Simulation summary

Within r2SCAN+rVV10//rev-vdW-DF2, Si2H6(ads) on TiSi(210) (Si-term., b < c < a) (remark: the same calculation in rev-vdW-DF2 missed its lab check; an adsorbate has partly split) is found to have an adsorption energy (negative values indicate binding) of -2.00 eV and a formation energy referenced to gas-phase SiH4 and H2 of -1.87 eV.
CO adsorbed on amorphous HfO2 with 6.7 OH per nm² (coverage 0.84 per nm², intact) was studied in rev-vdW-DF2//r2SCAN+rVV10 (remark: not checked against measurements; one small patch, and a learned potential made the glass), where its E_ads (negative for stable adsorption) equals -0.40 eV.
TiCl4 adsorbate on Al3Ti(110), Al-terminated was studied in r2SCAN+rVV10//rev-vdW-DF2 (remark: the same calculation in rev-vdW-DF2 missed its lab check), where its adsorption energy (negative values indicate binding) equals -2.47 eV and its ΔEf (vs. Ti(s), HCl(g), H2(g)) equals -7.51 eV.
Within rev-vdW-DF2, C6H6(ads) on Ir(211) (remark: this method missed its lab check) is found to have an adsorption energy (negative values indicate binding) of -2.67 eV and a formation energy referenced to gas-phase CH4 and H2 of 3.69 eV.
InCl3/hydroxylated β-Ga2O3(010) with terminal and bridging OH coverages of 5.8 and 5.8 nm⁻² respectively (intact molecule, surface coverage 0.73 nm^-2) was studied in r2SCAN+rVV10 (remark: not checked against measurements; counts from the monomer, though the vapour can be largely dimers), where its E_ads (negative for stable adsorption) equals -2.73 eV.
Within RPBE-D3//r2SCAN+rVV10, TiF4 adsorbed on hydroxylated anatase TiO2(001), with 4.7 terminal OH per nm² (coverage 0.78 per nm², intact) (remark: not checked against measurements; partly dissociated, with a bond stretched by over 18%; the real surface's reconstruction is left out) is found to have an E_ads (negative for stable adsorption) of -0.47 eV.
Within rev-vdW-DF2, CH2CCH2 adsorbed on Ru(10-11) (remark: this method missed its lab check) is found to have an adsorption energy (negative values indicate binding) of -2.92 eV and a formation energy referenced to gas-phase CH4 and H2 of 1.78 eV.
BBr3 on hydroxylated α-Al2O3(0001) with 15.3 bridging OH per nm² (intact molecule, surface coverage 0.73 nm^-2) was studied in r2SCAN+rVV10 (remark: not checked against measurements; a bond of the surface opens), where its E_ads (negative for stable adsorption) equals -1.60 eV.
Within r2SCAN+rVV10, 2,2,6,6-tetramethyl-3,5-heptanedione (enol) adsorbed on amorphous SiO2 with 4.1 Si-CH3 per nm² (intact molecule, surface coverage 0.34 nm^-2) (remark: not checked against measurements; one small patch, and a learned potential made the glass; at best metastable, as a reacted form is lower in r2SCAN+rVV10) is found to have an E_ads (negative for stable adsorption) of -0.71 eV.
Within HSE06-D3//r2SCAN+rVV10, GeH4 on the 2×1 reconstructed Si(100) surface terminated by one Cl per dimer atom (intact molecule, surface coverage 0.85 nm^-2) (remark: not checked against measurements) is found to have an E_ads (negative for stable adsorption) of -0.18 eV.
Cl* on Mo(321) with 7.2 pre-adsorbed Cl* per nm² (supercell area of 1.11 nm²) was studied in RPBE//rev-vdW-DF2 (remark: the same calculation in rev-vdW-DF2 missed its lab check on clean surfaces), where its adsorption energy (negative values indicate binding) equals -3.25 eV and its change in adsorption energy relative to the clean surface (positive = weaker binding) equals 1.02 eV.
Co(CO)3(NO) on CoSi2(111) with Si termination and an Co precoverage of 2.7 per nm² (supercell area of 1.12 nm²) was studied in RPBE//rev-vdW-DF2 (remark: the same calculation in rev-vdW-DF2 missed its lab check on clean surfaces; an adsorbed state may be short-lived; it may split as it lands), where its adsorption energy (negative values indicate binding) equals -0.65 eV.
Within ωB97M-V//r2SCAN+rVV10, atomic Cl adsorbed on Si0.5Ge0.5(100)-(2×1), with one H on each dimer atom (coverage 0.82 per nm²) (remark: not checked against measurements; one random arrangement of the alloy; a bond of the surface opens) is found to have an E_ads (negative for stable adsorption) of -2.15 eV and an adsorption energy using one-half the total energy of free Cl2 as the zero of -0.90 eV.
Hf(NEt2)4 adsorbed on bare W(110) (intact molecule, surface coverage 0.67 nm^-2) was studied in vdW-DF2 (remark: the same calculation in r2SCAN+rVV10 missed its lab check), where its E_ads (negative for stable adsorption) equals -0.72 eV.
the SiCl3CH3 adsorbate on the Si termination of hexagonal MoSi2(10-11) was studied in rev-vdW-DF2 (remark: this method missed its lab check), where its adsorption energy (negative values indicate binding) equals -0.47 eV and its formation energy ΔEf with respect to gaseous CH4, SiH4, HCl and H2 equals -2.85 eV.
Si(OEt)4 adsorbed on 4H-SiC(0001), with one OH on each top Si atom (intact molecule, surface coverage 0.56 nm^-2) was studied in ωB97M-V//r2SCAN+rVV10 (remark: not checked against measurements; an idealized termination), where its E_ads (negative for stable adsorption) equals -1.00 eV.